Calculated properties

At the B2GP-PLYP-D3(BJ)//ωB97X-D3(BJ) level, the gas-phase dissociative ionization e⁻ + GePhCl3 → GePhCl2⁺ + Cl + 2 e⁻ (remark: not checked against measurements) shows a thermochemical threshold at 0 K of 11.11 eV.

At the rev-vdW-DF2//r2SCAN+rVV10 level, HNMe2 adsorbed on bare monoclinic HfO2(-111) (coverage 0.76 per nm², intact) shows a binding energy to the surface (negative if bound) of -1.50 eV.

At the DD-PBE0 level, interstitial O in amorphous In-Zn oxide (In:Zn = 5:1) (at a site where it rests at charge 0 as a peroxide ion, with O bonded to In at 2.19 Å, In at 2.20 Å, In at 2.64 Å, and O bonded to In at 2.13 Å, In at 2.29 Å) (remark: a learned potential made the glass; not checked against measurements, and a related check on crystals missed; a single hole may be bound too weakly; one site in one model) shows a (-2/-1) level's depth below the conduction band minimum of 0.80 eV and a (-2/-1) level relative to the valence band maximum of 1.74 eV.

At the HSE06-D3(BJ)//r2SCAN+rVV10 level, the etch step (*Si)2(*SiF)SnF + HF(g) → (*Si)(*SiF)SnF2 + *SiH (HF breaking the Sn-Si back bond; Sn in place of the reacting Si atom) on (2×1)-reconstructed Si(100) surface with each dimer atom capped by a single F (1.18 nm² cell) (remark: its k-points omit Γ, so the gap may be too wide) shows a theoretical initial thin-slab band gap including surface states of 1.84 eV, a HOMO level of the slab before the etch step (E_vac = 0) of -7.20 eV, an energy of the lowest unoccupied state of the initial slab, referenced to vacuum of -5.36 eV, a theoretical thin-slab band gap including surface states at the transition state of 1.76 eV and a theoretical energy gap Eg of the thin slab with its surface states after reaction, before product desorption of 1.96 eV.

At the r2SCAN-D4//ωB97X-D3(BJ) level, the gas-phase dissociative ionization e⁻ + BMeCl → BMe + Cl⁺ + 2 e⁻ (remark: not checked against measurements) shows a thermochemical threshold at 0 K of 17.55 eV.

According to binary-encounter-Bethe (BEB) theory on Hartree-Fock orbitals with an ωB97M-V threshold, gaseous NiCl (name: nickel monochloride) (remark: not checked against measurements; its ionization threshold is unsure; Hartree-Fock's electronic state may differ from DFT's; an electronic state is unsure) has a total electron impact ionisation cross-section at 70 eV of 7.44 Å², a total electron impact ionisation cross-section at 100 eV of 7.34 Å², a total electron impact ionisation cross-section at 200 eV of 6.20 Å², a total electron impact ionisation cross-section at 500 eV of 3.98 Å² and a total electron impact ionisation cross-section at 1000 eV of 2.54 Å².

At the LAK on r2SCAN geometries level, an In atom (bonded to 6 O at 2.05 to 2.43 Å) (the lower in coupling of 2 such) in a-InGaZnO4 (cooling rate 3 K/ps) (defect-free, quenched sample 4) (remark: such values missed their lab check, which had only other elements; a learned potential made the glass; the sign means little, as η is near 1) shows a quadrupole coupling constant C_Q of ¹¹⁵In of -324 MHz.

According to PBEsol, the anatase polymorph of TiO2 with substitution of 1 Ti by W and 2 O by N in every 8 formula units (lowest arrangement found, stress-free, space group Cm, the ideal anatase cell's axes a ≤ b) (remark: not checked against measurements; includes local shifts around the defects) has an average Ti polar off-centering along a of 0.000 Å, an average b-axis polar displacement of titanium atoms of 0.009 Å, an average c-axis polar displacement of titanium atoms of 0.004 Å and an ionic polarization calculated from formal charges of 7.8 μC cm⁻².

At the HSE06+rVV10 on r2SCAN+rVV10 geometries level, individual Pt atom on a free-standing 1H-MoSe2 membrane with a single-atom Mo vacancy (where it lands, in a periodic sheet of 80 atoms) shows a highest occupied level relative to vacuum on the atom side of -5.46 eV and a LUMO energy relative to the vacuum level on the atom's side of -4.38 eV.

According to RPBE-D3//r2SCAN+rVV10, acetic acid adsorbed on bare hexagonal La2O3(0001) (coverage 0.83 per nm², reacted: split into C2H3O2 (on La) and H (on O), 1 O-H bond opened) (remark: other products may be lower) has an E_ads for reactive adsorption from the gas phase (negative if exothermic) of -1.43 eV.

At the r2SCAN+rVV10 level, the reaction O-H* + Hf(NMe2)4 → O-Hf(NMe2)3* + HNMe2 (Hf(NMe2)4 = tetrakis(dimethylamido)hafnium) at a full inhibitor layer of (dimethylamino)trimethylsilane (bound by SiMe3(NMe2) + H* → SiC3H9* + C2H7N; 2.5 per nm²), less one molecule per cell, on disordered RuO2 layer on Ru(0001), with 3.8 OH per nm² (a model of ruthenium's native oxide) (1.57 nm² cell) (remark: not checked against measurements; one patch of a glass that a learned potential made; the top may be a constrained point on the way into the layer) shows a transition-state energy referenced to the reactants at infinite separation of -0.29 eV and a shift of the transition-state energy by the inhibitor, inhibited less uninhibited surface, each at its best site of 3.04 eV.

At the ωB97M-V//ωB97X-D3(BJ) level, the gas-phase dissociative ionization e⁻ + YCl3(SMe2) → YCl2(SMe2)⁺ + Cl + 2 e⁻ (remark: not checked against measurements) shows a thermochemical threshold at 0 K of 11.15 eV.

At the r2SCAN-D4//ωB97X-D3(BJ) level, the gas-phase dissociative electron attachment e⁻ + Zr(NHMe)(OMe)3 → Zr(NHMe)(OMe)2 + OCH3⁻ (remark: not checked against measurements) shows a thermochemical threshold at 0 K of 3.20 eV.

According to HSE06 (partly with r2SCAN force constants) + T-matrix and Boltzmann transport, Fe on B's site in BN (F-43m) (charge +1, no free-carrier scattering, 1e20 defects/cm³) (remark: the same calculation in r2SCAN missed its lab check on dopants that give free carriers; from a small supercell, whose images affect the defect strongly) has an average mass-only phonon-defect scattering rate at 3 THz of 0.33 ns⁻¹, an average mass-only phonon-defect scattering rate at 4 THz of 1.2 ns⁻¹, an average mass-only phonon-defect scattering rate at 6 THz of 11 ns⁻¹, an average mass-only phonon-defect scattering rate at 8 THz of 100 ns⁻¹, an average mass-only phonon-defect scattering rate at 12 THz of 170 ns⁻¹ and an average mass-only phonon-defect scattering rate at 16 THz of 71 ns⁻¹.

At the r2SCAN+rVV10 level, H2S adsorbed on Cu(100), with half a layer of Cl in fourfold hollows (c(2×2)) (coverage 0.99 per nm², intact) shows a net charge of the adsorbed species by Bader partitioning of 0.02 e and a ΔΦ_ads of 0.02 eV.

According to PBEsol, Rh (Fm-3m) (in biaxial tension in (100), equal strains in the plane, free along its normal) (remark: not checked against measurements; in r2SCAN an instability sets in before the peak) has an ideal biaxial strength (first maximum of the true stress) of 25.3 GPa and a biaxial ε_eng at σ_peak of 9.5 %.

At the scalar-relativistic CCSD(T) level, the Al–Ti pair (neutral atoms, isolated) (lowest electronic state found, relative to the separate atoms) (remark: not checked against measurements) shows an interatomic potential at 0.15 Å of 10034.0 eV, an interatomic potential at 0.2 Å of 5738.5 eV, an interatomic potential at 0.25 Å of 3617.8 eV, an interatomic potential at 0.3 Å of 2472.5 eV, an interatomic potential at 0.35 Å of 1731.6 eV and an interatomic potential at 0.4 Å of 1210.9 eV.

At the BEEF-vdW on rev-vdW-DF2 geometries level, an ordered monolayer of the phosphonic acid C11H25O3P (R-PO(OH)2 → RPO3H* + H*, R = undecyl, H* on a surface anion) on clean α-Al2O3(0001) surface (5.11 molecules per nm², 1 per cell) (remark: this kind of calculation missed its lab check; such changes were mostly too negative; protons moved, so the layer isn't quite the equation's product; includes a rearrangement of the surface) shows a ΔWF upon coating (vacuum-level offset, band bending not included) of 0.01 eV.

At the harmonic transition-state theory on r2SCAN+rVV10//rev-vdW-DF2 level, the reaction MoCp2Cl2* + O* → MoCpCl2* + cyclo[CH(O)CHCHCHCH]* on Mo(110) (remark: the same calculation in rev-vdW-DF2 missed its lab check on barriers; the barrier may be far too high, as the path may not begin at the reactant's lowest pose; only an estimate, as no saddle converged; further bonds break past the saddle) shows a log10 of the forward rate constant in site⁻¹ s⁻¹ at 200 °C and unit coverages of 2.3, a log10 of the forward rate constant in site⁻¹ s⁻¹ at 300 °C and unit coverages of 4.1, a log10 of the forward rate constant in site⁻¹ s⁻¹ at 400 °C and unit coverages of 5.4 and a log10 of the backward rate constant in site⁻¹ s⁻¹ at 300 °C and unit coverages of -7.6.

According to HSE06, an adatom of S on free-standing monolayer MoS2 (2H) under 2% biaxial compression (remark: not checked against measurements) has a binding energy of the free neutral atom to the sheet (positive if bound) of 1.65 eV.

At the PBEsol ΔSCF on r2SCAN+rVV10 geometries level, a Cl atom (in Cl3Zr; bonded to Zr) of the adsorbed product of the step N-H* + ZrCl4 → N-ZrCl3* + HCl on β-Si3N4(0001) slab terminated by 6.0 NH2 and 6.0 NH per square nanometer of surface (coverage 0.67 per nm²) (remark: its lab check passed, but had no case like this; the product may have lower forms) shows a Cl 2p3/2 core-electron binding energy (CEBE) from the adsorbate-free substrate's vacuum level on a scale anchored to one measured line of 202.08 eV.

At the transition-state theory on optB88-vdW//r2SCAN+rVV10 level, the reaction SiH4 → SiH3* + H* (opening one of the surface's Si-Ge bonds) on H-terminated Si0.5Ge0.5(100)-(2×1) (one H per dimer atom) (1.22 nm² cell, gas at 10 Pa) (remark: r2SCAN+rVV10 missed its lab check on sticking probabilities; one random arrangement of the alloy; with estimated vibrations) shows a common logarithm of the forward reaction rate coefficient (per second, from the adsorbed state) at 250 °C of -6.1.

At the harmonic free energies on RPBE//rev-vdW-DF2 level, Si-terminated HfSi(210) (lattice parameters b < c < a) covered with atomic hydrogen (1.07 nm² cell) (remark: not checked against measurements; rough, and ignores reactions) shows an equilibrium areal density of the adsorbate at 200 °C and a H2 pressure of 10 Pa of 0.0 per nm², an equilibrium areal density of the adsorbate at 300 °C and a H2 pressure of 10 Pa of 0.0 per nm² and an equilibrium areal density of the adsorbate at 400 °C and a H2 pressure of 10 Pa of 0.0 per nm².

According to transition-state theory on HSE06-D3(BJ)//r2SCAN+rVV10, the reaction O-H* + Ru(tmm)(CO)3 → O-Ru(CO)3(tmm·H)* (Ru(tmm)(CO)3 = tricarbonyl(trimethylenemethane)ruthenium) at a full inhibitor layer of pivalic acid (bound by tBuCOOH + OH* → C5H9O2* + H2O; 2.8 per nm²), less one molecule per cell, on amorphous SiO2 with 4.1 OH/nm² (1.45 nm² cell, gas at 10 Pa) (remark: not checked against measurements; an unconfirmed saddle; one patch of a glass that a learned potential made; the product can fall back, so it assumes a further step that takes 1 s; the slab has a lower form; with estimated vibrations) has a log10 of the net rate per site in s⁻¹ at 150 °C, ignoring competing reactions of -12.1, a log10 of the net rate per site in s⁻¹ at 250 °C, ignoring competing reactions of -11.2 and a log10 of the net rate per site in s⁻¹ at 350 °C, ignoring competing reactions of -11.7.

According to r2SCAN+rVV10, the reaction Si-N + NH3 → Si-NH2 + H-N of one molecule with one Si-N bond in Hf2Si2O5N2 (amorphous) (at one 1.72 Å bond picked as typical, with the attacked Si bonded to 2 O and 2 N, and the leaving N to 3 Si at angles of 109° and 128° to the bond, in the product) (remark: a learned potential made the glass; other bonds change too; the attacked bond doesn't fully break) has an attacked-Si Bader charge of 3.16 e, a net Bader charge on the departing N of -2.05 e, a q_Bader(N of the molecule) of -1.54 e and a partial charge (Bader) on the transferred H of 0.47 e.

According to PBEsol, substitutional Al on Ni sites at the Σ3 (112)[1-10] STGB in CsCl-structured NiAl (1.24 solute atoms per nm²) (remark: not checked against measurements) has an E_seg at the most stable site vs. the same site type in bulk NiAl (negative if bound) of -0.50 eV.

At the ωB97M-V//ωB97X-D3(BJ) level, gaseous CrO2Br (name: bromodioxochromium) (remark: not checked against measurements; unsure, as CCSD(T) disagrees; the double hybrid and the other functionals disagree; a ground state's spin is unsure) shows an adiabatic ionization energy (AIE) of 10.61 eV.

According to a mean-field microkinetic model on r2SCAN+rVV10//rev-vdW-DF2 (worse than guessing on published processes), thermally activated (plasma-free) ALD of Al3Ti on Al3Ti(110) with Al termination, half-cycles in the order TiCl4, Al(C2H5)3 (doses: 10 Pa for 2 s then 100 Pa for 10 s, with 5 s purges) (remark: this model missed its lab check; saturation is unsure, as dense layers rebuild the surface; etching, with solid C favoured; that may be false, as this functional puts deposition too far uphill; the amount may depend on the film's assumed reach) has a net growth per cycle (GPC) of Al at 300 °C of -11 atoms/nm² and a net growth per cycle (GPC) of Ti at 300 °C of -3.8 atoms/nm².

At the transition-state theory on r2SCAN+rVV10 level, a single Rh adatom at a densely packed step edge of W(110) (remark: this method missed its lab check on barriers; the slab's magnetism may be an artefact) shows a per-path rate constant for adatom hopping on the terrace at 25 °C of 0.011 s⁻¹, a per-path rate constant for adatom hopping on the terrace at 100 °C of 7.6 s⁻¹, a per-path rate constant for adatom hopping on the terrace at 250 °C of 13000 s⁻¹ and a per-path rate constant for adatom hopping on the terrace at 400 °C of 840000 s⁻¹.

At the HSE06 level, Si on N's site in wurtzite AlN (P63mc) (net spin 2 μB at charge +3 and 3 μB at charge +2) (remark: one charge is never the lowest (negative U); the spin is unsure; a lower electronic state was found; one vibration describes it poorly; such barriers missed their lab check, and real ones can be far lower) shows a Marcus electron-capture barrier, q = +3 of 0.67 eV, a classical activation energy for hole capture at charge +2, from the CC diagram of 0.01 eV and a nonradiative hole capture barrier in the Marcus approximation, charge state +2 before capture of 0.03 eV.

At the scalar-relativistic MP2 level, an isolated pair of neutral Sn and Hf atoms (lowest electronic state found, head-on collision, by centre-of-mass energy) (remark: not checked against measurements; lacks spin-orbit coupling, which matters here) shows an internuclear separation at closest approach for E = 1 eV of 2.019 Å, an internuclear separation at closest approach for E = 3 eV of 1.932 Å, an internuclear separation at closest approach for E = 10 eV of 1.752 Å, an internuclear separation at closest approach for E = 30 eV of 1.522 Å and an internuclear separation at closest approach for E = 100 eV of 1.236 Å.

According to B3LYP-D4/C-PCM, the intermediate in the aqueous oxidation of the Ge-H bond of Ge(OH)3-H by peracetic acid (3 further explicit waters, etchant at 1 mol/L, multistep oxidation; at this point: adduct) has a Ge-H bond distance (bond to the leaving group) of 1.533 Å.